## Al<sub>4</sub>Y<sub>2</sub>Ba<sub>6</sub>O<sub>15</sub> in P2/c, (101) slab
r²SCAN results
valence band maximum below the vacuum level: 4.10 eV

## Bi<sub>2</sub>K<sub>3</sub>I<sub>6</sub>Br<sub>3</sub> in P-3m1, (0001) slab
r2SCAN+rVV10 results
valence band maximum below the vacuum level: 6.35 eV

## CoNiLa<sub>2</sub>O<sub>6</sub> in R-3, (10-14) slab
r²SCAN results
valence band maximum below the vacuum level: 5.13 eV

## BiHgCs in P6<sub>3</sub>/mmc, (11-24) slab
RPBE results
valence band maximum below the vacuum level: 3.25 eV